| Crystal | Functional | Remark | Result |
|---|---|---|---|
| N diffusion along the Σ7 (321)[-111] symmetric tilt grain boundary in fcc Rh | DFT-PBEsol | the same calculation in r2SCAN missed its lab check | migration activation energy Em of the N interstitial along [-111] 0.73 eV; migration activation energy Em of the N interstitial along [1-45] 0.85 eV |
| N diffusion in bulk bcc Mo | DFT (r2SCAN) | this method missed its lab check | migration barrier of the interstitial N 0.79 eV |